Calculated properties

When dissolved Re in RuTi [Pm-3m] (rich limits set by the pure elements or spontaneous vacancies, ignoring other compounds) is calculated with optB86b-vdW on r2SCAN geometries (remark: the same calculation in r2SCAN missed its lab check), the Ru-rich equilibrium activation enthalpy of diffusion via V_Ru, with its most stable site as the zero of energy is 7.06 eV and the equilibrium activation energy Q for diffusion via Ru vacancies in the Ti-rich limit, measured from its lowest-energy site is 5.53 eV.
We ran PBEsol on r2SCAN geometries on vacancy-mediated sodium diffusion in niobium subnitride [P-31m] (Nb-site substitutional–vacancy pair, vacancy also on the Nb site) (remark: not checked against measurements; activation energies built on it missed their lab check) and found that its in-plane migration barrier, (001) plane is 3.72 eV, its upper bound on the migration barrier for three-dimensional diffusion is 3.96 eV and its energy of the highest solute–vacancy exchange transition state above the lowest-energy solute–vacancy pair is 1.47 eV.